{"compound": "Ra2BiSb3O12", "space_group": "C2, #5", "method": "PBEsol", "energy of mixing from RaBi2O6 and RaSb2O6 in the P-31m structure [meV/atom]": 2.258}
{"compound": "WRu2Zn", "space_group": "P4/mmm, #123", "method": "r²SCAN", "volume [Å³ per atom]": 14.1}
{"compound": "In3AlN3P(11-20) surface", "space_group": "P3m1, #156", "system": "8.9 Å film", "method": "MS-PBEl", "remark": "doubtful: it includes the strain energy of another functional's geometry", "surface energy [J/m²]": 0.40}
{"compound": "Sc2Ni6B(111) surface", "space_group": "Fm-3m, #225", "system": "17.3 Å film", "method": "v2-sregTM", "density of states within about 0.2 eV of the Fermi level [states/eV per atom]": 0.492}